When the band of the O-H stretch of hydrogen-bonded OH bonded to Si (one mode per cell) at the reacting site before the step O-H* + O-MoCl4* → (O)2MoCl3* + HCl (earlier: MoCl5 binds at O-H and loses Cl as HCl) on amorphous SiO₂ surface carrying 4.1 × 10¹⁴ OH/cm² (1.5 nm² cell) is calculated with rev-vdW-DF2 (remark: not checked against measurements; one small patch, and a learned potential made the glass), the absolute IR intensity A per cell (E-field perpendicular to the surface) is 4.7 km/mol.
We ran rev-vdW-DF2 on the band of the bend of SiH bonded to three Si (8 modes per cell) on Si(100)-2×1 saturated with one NH₂ and one H per dimer (NH₂ groups aligned on one side of the row) (1.2 nm² cell) (remark: not checked against measurements) and found that its absolute IR intensity A per cell (E-field perpendicular to the surface) is 1.4 km/mol.